compound, symmetry, system, method, result
rhombohedral lead silicide (Pb₃Si₁₃), "R3m, #160", "[0001] axis strained by +3%, remaining dimensions unchanged", DFT-r2SCAN, calculated bandgap 0.00 eV
cubic ZrRuCoMg intermetallic, "F4̄3m, #216", -, MACE-MPA-0 (machine-learned potential), polycrystalline longitudinal sound velocity 5.403 km s⁻¹; shear sound speed (polycrystalline) 2.873 km s⁻¹; Debye temperature ΘD from the average sound velocity 381.5 K
TiVS2Se2, P-3m1, -, rMS-RPBEl, magnetic moment per atom 0.17 μB per atom
rhombohedral BIrO₃, "R3̄c, #167", -, DFT-r2SCAN, calculated bandgap 2.02 eV